Simulation summary

formula & space group & theory & bulk modulus B [GPa] & measured \\
\hline
TiRhZn & P-3m1 & PBEsol & 175 & - \\
FeRh2Ge & I4/mmm & MACE-MPA-0 (machine-learned potential) & 205 & - \\
IrBiS & P213 & r2SCAN & 137 & - \\
KI & Fm-3m & LDA & 16 & bulk modulus = 11.51 GPa (295 K, isothermal) \\
ordered In0.4Al0.6P & R3m & PET-OMAD-S (machine-learned potential) & 75 & - \\
Co7Cu3 & P-6m2 & MACE-MPA-0 (machine-learned potential) & 172 & - \\
Fe2Ni7 & P-31m & PBEsol & 221 & - \\
LaRhPF & P4/nmm & PBEsol & 136 & - \\